Simulation summary

Compound  Symmetry  System  Functional  Work function [eV]
Cu2CdGeTe2Se2  C2, No. 5  (11-1) slab, Ge termination above CdTeSe  r2SCAN+rVV10  5.14
Li3PrSb2  P-3m1, No. 164  (01-11) slab, Li termination above Li and Sb  r2SCAN  2.51
BaCuS3  P21  (100) surface, ending in Cu over 2 S  r2SCAN+rVV10  3.87
TiRuP  P-62m  (11-21) surface, ending in RuP over Ti  r2SCAN  4.35
Tb6CoTe2  Pmc2_1, No. 26  (001) slab, half a plane of Tb termination above Tb and Te  r2SCAN+rVV10  2.97
Ti4P3  I-43d  (310) surface, ending in P over Ti  r2SCAN  4.16
SmRh2B2C  I4/mmm, No. 139  (101) slab, Sm termination above Rh  r2SCAN  2.93
Cr4GeTe8  F-43m, No. 216  (111) slab, half a plane of Cr termination above Ge  r2SCAN+rVV10  4.62
TaMnRuRh  F-43m, No. 216  (110) slab, TaMnRuRh termination above TaMnRuRh  r2SCAN  4.65
NiAs-type CrSb  -  (0001) slab, half a plane of Sb termination above Cr  r2SCAN  4.72
YbSn  P4/mmm, No. 123  (100) slab, half a plane of Sn termination above Yb  r2SCAN  4.46
Ca2CoRhSn4  Amm2, No. 38  (010) slab, Ca2CoRhSn4 termination above Ca2CoRhSn4  r2SCAN  3.94
CaPdAgGe2  I-4m2, No. 119  (001) slab, Ge termination above PdAg  r2SCAN  4.45
FeGa5  I4/mcm, No. 140  (101) slab, Ga termination above Fe  r2SCAN  4.11
BaAg5  P6/mmm  (10-10) surface, ending in Ag over 2 Ag  r2SCAN  4.13
Ca2Pt2ZnAl  Ibam, No. 72  (110) slab, half a plane of Pt termination above Pt and Ca  r2SCAN  3.68